First-principles data

With HSE06 multiphonon and radiative capture coefficients in Shockley-Read-Hall statistics, we obtain for a layer of Ga17In19N36 10 nm thick containing strontium impurities a log₁₀ of the Shockley-Read-Hall (SRH) carrier lifetime of -9.05 s.